First-principles data

compound	space group	method	result
Mg7Bi	Fm-3m	r2SCAN	mean Bader basin volume (Mg) 17.8 Å³; mean Bader basin volume (Bi) 52.4 Å³
Sc3Au2Al3	P-62m	r2SCAN	mean Bader basin volume (Sc) 11.3 Å³; mean Bader basin volume (Au) 28.8 Å³; mean Bader basin volume (Al) 20.9 Å³
Na<sub>2</sub>PbCeBr<sub>8</sub>	P2/m	r²SCAN+rVV10	mean Bader basin volume (Na) 9.7 Å³; mean Bader basin volume (Pb) 25.4 Å³; mean Bader basin volume (Ce) 18.9 Å³; mean Bader basin volume (Br) 41.3 Å³
Ti<sub>2</sub>Ni<sub>4</sub>GaAl	P-3m1	r2SCAN	mean Bader basin volume (Ti) 10.0 Å³; mean Bader basin volume (Ni) 15.9 Å³; mean Bader basin volume (Ga) 13.9 Å³; mean Bader basin volume (Al) 6.8 Å³
HfZr<sub>3</sub>C<sub>2</sub>Sb<sub>2</sub>	P3m1	r2SCAN	mean Bader basin volume (Hf) 13.5 Å³; mean Bader basin volume (Zr) 13.8 Å³; mean Bader basin volume (C) 15.3 Å³; mean Bader basin volume (Sb) 28.6 Å³
BaMg2NiGa	P4/mmm	r2SCAN	mean Bader basin volume (Ba) 30.4 Å³; mean Bader basin volume (Mg) 11.2 Å³; mean Bader basin volume (Ni) 37.5 Å³; mean Bader basin volume (Ga) 27.5 Å³
ScZrSi<sub>2</sub>	Amm2	r2SCAN	mean Bader basin volume (Sc) 11.3 Å³; mean Bader basin volume (Zr) 15.7 Å³; mean Bader basin volume (Si) 22.1 Å³
La2Co2Zn3	C2/m	r2SCAN	mean Bader basin volume (La) 22.6 Å³; mean Bader basin volume (Co) 17.5 Å³; mean Bader basin volume (Zn) 18.0 Å³
Cs<sub>2</sub>Rb<sub>2</sub>Sb<sub>2</sub>O<sub>5</sub>	Cm	r²SCAN+rVV10	mean Bader basin volume (Cs) 35.3 Å³; mean Bader basin volume (Rb) 26.9 Å³; mean Bader basin volume (Sb) 28.1 Å³; mean Bader basin volume (O) 18.3 Å³
YCrO3	Pnma	r²SCAN+U	mean Bader basin volume (Y) 11.9 Å³; mean Bader basin volume (Cr) 7.5 Å³; mean Bader basin volume (O) 11.8 Å³
ScNi4	C2/m	r2SCAN	mean Bader basin volume (Sc) 10.3 Å³; mean Bader basin volume (Ni) 13.0 Å³
BaPdF<sub>4</sub>	Fddd	r2SCAN	mean Bader basin volume (Ba) 24.4 Å³; mean Bader basin volume (Pd) 17.4 Å³; mean Bader basin volume (F) 14.9 Å³
MgNi<sub>4</sub>Al<sub>8</sub>	I4/mmm	r2SCAN	mean Bader basin volume (Mg) 6.0 Å³; mean Bader basin volume (Ni) 22.0 Å³; mean Bader basin volume (Al) 10.7 Å³
CsIOF<sub>4</sub>	Pnma	r2SCAN	mean Bader basin volume (Cs) 36.8 Å³; mean Bader basin volume (I) 14.1 Å³; mean Bader basin volume (O) 18.7 Å³; mean Bader basin volume (F) 16.9 Å³
triclinic US₂O₉	P1̄	r2SCAN	mean Bader basin volume (U) 14.9 Å³; mean Bader basin volume (S) 3.7 Å³; mean Bader basin volume (O) 16.2 Å³
NaGaCr<sub>2</sub>O<sub>8</sub>	C2/m	r2SCAN	mean Bader basin volume (Na) 8.7 Å³; mean Bader basin volume (Ga) 6.8 Å³; mean Bader basin volume (Cr) 7.2 Å³; mean Bader basin volume (O) 15.8 Å³
Nb2V3Cr	R-3m	r2SCAN	mean Bader basin volume (Nb) 16.6 Å³; mean Bader basin volume (V) 13.3 Å³; mean Bader basin volume (Cr) 15.7 Å³
Sc6SnBi2Te3	C2/m	r²SCAN+rVV10	mean Bader basin volume (Sc) 12.6 Å³; mean Bader basin volume (Sn) 38.5 Å³; mean Bader basin volume (Bi) 39.6 Å³; mean Bader basin volume (Te) 38.8 Å³
YbBr<sub>3</sub> (ytterbium tribromide)	R-3	r²SCAN+rVV10	mean Bader basin volume (Yb) 14.6 Å³; mean Bader basin volume (Br) 38.4 Å³
KCa<sub>7</sub>Si<sub>3</sub>O<sub>12</sub>F<sub>3</sub>	P31c	r2SCAN	mean Bader basin volume (K) 17.1 Å³; mean Bader basin volume (Ca) 11.7 Å³; mean Bader basin volume (Si) 2.8 Å³; mean Bader basin volume (O) 15.6 Å³; mean Bader basin volume (F) 13.0 Å³
Sr<sub>3</sub>Sb<sub>4</sub>S<sub>9</sub>	Pna2<sub>1</sub>	r²SCAN+rVV10	mean Bader basin volume (Sr) 18.5 Å³; mean Bader basin volume (Sb) 21.9 Å³; mean Bader basin volume (S) 28.6 Å³
CsZnInAs<sub>2</sub>	C2/m	r²SCAN+rVV10	mean Bader basin volume (Cs) 39.7 Å³; mean Bader basin volume (Zn) 15.8 Å³; mean Bader basin volume (In) 23.2 Å³; mean Bader basin volume (As) 34.5 Å³
C<sub>14</sub>H<sub>14</sub>MnN<sub>10</sub>	P2<sub>1</sub>/c	r²SCAN+rVV10	mean Bader basin volume (Mn) 9.8 Å³; mean Bader basin volume (C) 9.9 Å³; mean Bader basin volume (N) 13.9 Å³; mean Bader basin volume (H) 6.4 Å³
Li2NiMn2O6	Cmce	r²SCAN+U	mean Bader basin volume (Li) 3.2 Å³; mean Bader basin volume (Ni) 8.7 Å³; mean Bader basin volume (Mn) 6.6 Å³; mean Bader basin volume (O) 13.3 Å³